DFT results

Compound & Symmetry & Theory & Shear elastic modulus [GPa] & Young's modulus (Y) [GPa] \\
\hline
rhenium trioxyfluoride (ReO$_3$F) & P2/c & r2SCAN+rVV10 & 13 & 32 \\
RbKBa$_2$Ti$_2$Nb$_2$O$_{12}$ & Pm & r2SCAN meta-GGA & 39 & 106 \\